crystal  symmetry  method  energy of formation [eV/atom]
ZrGe₂C₃  #44  DFT (r2SCAN)  0.24
Cs₄CuBr₃  #65  PET-MAD-S 1.6+D3(BJ) (machine-learned potential)  -1.48
Mg₂CdO₃  #187  SCAN+rVV10  -2.31
Ag2PbCdCl6  R3  MS1  -0.82
NaAgS  #187  DFT (PBEsol)  -0.55
Be₃ZnSeTe₃  #160  DFT (PBEsol)  -0.41
Sc₇AlN₈  #139  DFT (PBEsol)  -1.93
Pt₂MgGa  #123  DFT (LDA)  -0.74